compound & symmetry & theory & result \\
\hline
tetragonal Ca$_2$RuCu$_3$Ga$_4$ & P$\bar{4}$m2 & DFT-r2SCAN & interband ε2 (3 eV) 8.2; interband ε2 (5 eV) 6.6 \\
hexagonal YbAgGe & P$\bar{6}$2m & DFT-r2SCAN & interband ε2 (3 eV) 14; interband ε2 (5 eV) 7.2 \\
hexagonal ErMgPd & P$\bar{6}$2m & DFT-r2SCAN & interband ε2 (3 eV) 7.0; interband ε2 (5 eV) 4.9 \\
MgZrPd6 & P4/mmm & DFT-r2SCAN & interband ε2 (3 eV) 17; interband ε2 (5 eV) 6.2 \\
NbMoRu & P4/nmm & DFT-r2SCAN & interband ε2 (3 eV) 25; interband ε2 (5 eV) 17 \\
YScCu2 & P4/mmm & DFT-r2SCAN & interband ε2 (0.5 eV) 56; interband ε2 (0.75 eV) 53; interband ε2 (1 eV) 25; interband ε2 (1.25 eV) 11; interband ε2 (1.5 eV) 7.3; interband ε2 (2 eV) 7.1 \\
orthorhombic La$_5$IrAu$_2$ & Pbam & DFT-r2SCAN & interband ε2 (3 eV) 7.3; interband ε2 (5 eV) 7.8 \\
hexagonal Hf$_6$ZnGa$_2$ & P$\bar{6}$2m & DFT-r2SCAN & interband ε2 (3 eV) 11; interband ε2 (5 eV) 9.7 \\
cubic Mg$_6$Ir$_7$Al$_{16}$ & Fm$\bar{3}$m & DFT-r2SCAN & interband ε2 (3 eV) 9.9; interband ε2 (5 eV) 8.1 \\
tetragonal CaRh$_4$Ge$_2$ & P4$_2$/mnm & DFT-r2SCAN & interband ε2 (0.5 eV) 50; interband ε2 (0.75 eV) 46; interband ε2 (1 eV) 40; interband ε2 (1.25 eV) 32; interband ε2 (1.5 eV) 31; interband ε2 (2 eV) 27 \\
monoclinic Ti$_3$Nb$_2$Si$_4$ & P2$_1$/c & DFT-r2SCAN & interband ε2 (3 eV) 14; interband ε2 (5 eV) 9.9 \\
tetragonal Ti$_2$MnFeIr$_2$Al$_2$ & P$\bar{4}$m2 & DFT-r2SCAN & interband ε2 (3 eV) 23; interband ε2 (5 eV) 11 \\
cubic ScZrRuPd & F$\bar{4}$3m & DFT-r2SCAN & interband ε2 (3 eV) 11; interband ε2 (5 eV) 13 \\
PtAg5Zn6 & Immm & DFT-r2SCAN & interband ε2 (0.5 eV) 99; interband ε2 (0.75 eV) 47; interband ε2 (1 eV) 17; interband ε2 (1.25 eV) 8.1; interband ε2 (1.5 eV) 5.0; interband ε2 (2 eV) 2.7 \\
tetragonal Ca$_2$RhIr$_3$Si$_4$ & P$\bar{4}$m2 & DFT-r2SCAN & interband ε2 (0.5 eV) 58; interband ε2 (0.75 eV) 49; interband ε2 (1 eV) 39; interband ε2 (1.25 eV) 35; interband ε2 (1.5 eV) 26; interband ε2 (2 eV) 15 \\
rhombohedral Ca$_2$Ni$_3$Rh & R$\bar{3}$m & DFT-r2SCAN & interband ε2 (0.5 eV) 81; interband ε2 (0.75 eV) 55; interband ε2 (1 eV) 55; interband ε2 (1.25 eV) 34; interband ε2 (1.5 eV) 26; interband ε2 (2 eV) 15 \\
Y2ZrIn & P4/mmm & DFT-r2SCAN & interband ε2 (3 eV) 16; interband ε2 (5 eV) 6.3 \\
cubic Co$_7$Ni & Fm$\bar{3}$m & DFT-r2SCAN & interband ε2 (0.5 eV) 75; interband ε2 (0.75 eV) 45; interband ε2 (1 eV) 30; interband ε2 (1.25 eV) 24; interband ε2 (1.5 eV) 18; interband ε2 (2 eV) 19 \\
orthorhombic Rh$_6$Zn$_5$In & Immm & DFT-r2SCAN & interband ε2 (0.5 eV) 28; interband ε2 (0.75 eV) 16; interband ε2 (1 eV) 14; interband ε2 (1.25 eV) 11; interband ε2 (1.5 eV) 9.7; interband ε2 (2 eV) 14 \\
tetragonal Y$_2$NbIr$_4$Si$_3$ & P$\bar{4}$m2 & DFT-r2SCAN & interband ε2 (3 eV) 18; interband ε2 (5 eV) 11 \\
monoclinic SrPdGa & P2$_1$/c & DFT-r2SCAN & interband ε2 (3 eV) 7.6; interband ε2 (5 eV) 4.2 \\
orthorhombic Ca$_2$Pd$_2$Al & Immm & DFT-r2SCAN & interband ε2 (3 eV) 4.7; interband ε2 (5 eV) 4.3 \\
orthorhombic Au$_3$Sn$_2$Ge & Cmc2$_1$ & DFT-r2SCAN & interband ε2 (0.5 eV) 94; interband ε2 (0.75 eV) 66; interband ε2 (1 eV) 44; interband ε2 (1.25 eV) 36; interband ε2 (1.5 eV) 37; interband ε2 (2 eV) 27 \\
monoclinic Zr$_3$Ni$_2$Ge$_4$ & C2/m & DFT-r2SCAN & interband ε2 (0.5 eV) 48; interband ε2 (0.75 eV) 35; interband ε2 (1 eV) 33; interband ε2 (1.25 eV) 30; interband ε2 (1.5 eV) 27; interband ε2 (2 eV) 20 \\
cubic RuPdGa$_2$ & Fm$\bar{3}$m & DFT-r2SCAN & interband ε2 (0.5 eV) 35; interband ε2 (0.75 eV) 28; interband ε2 (1 eV) 22; interband ε2 (1.25 eV) 20; interband ε2 (1.5 eV) 17; interband ε2 (2 eV) 14 \\
Y8NiSn2 & C2/m & DFT-r2SCAN & interband ε2 (0.5 eV) 54; interband ε2 (0.75 eV) 43; interband ε2 (1 eV) 34; interband ε2 (1.25 eV) 26; interband ε2 (1.5 eV) 21; interband ε2 (2 eV) 15 \\
tetragonal Ta$_3$VFe$_2$ & P4/mmm & DFT-r2SCAN & interband ε2 (3 eV) 22; interband ε2 (5 eV) 15 \\
MgMo2Ir3 & P4/mmm & DFT-r2SCAN & interband ε2 (3 eV) 24; interband ε2 (5 eV) 12 \\
Y2RhSi2 & P4/mbm & DFT-r2SCAN & interband ε2 (0.5 eV) 25; interband ε2 (0.75 eV) 21; interband ε2 (1 eV) 22; interband ε2 (1.25 eV) 16; interband ε2 (1.5 eV) 15; interband ε2 (2 eV) 15 \\
monoclinic YScMo$_2$C$_3$ & Cm & DFT-r2SCAN & interband ε2 (3 eV) 13; interband ε2 (5 eV) 10 \\
orthorhombic BaSr$_3$Pd & Cmmm & r2SCAN+rVV10 & interband ε2 (3 eV) 3.7; interband ε2 (5 eV) 1.5 \\
CaAg2 & Fd-3m & DFT-r2SCAN & interband ε2 (3 eV) 2.2; interband ε2 (5 eV) 4.7 \\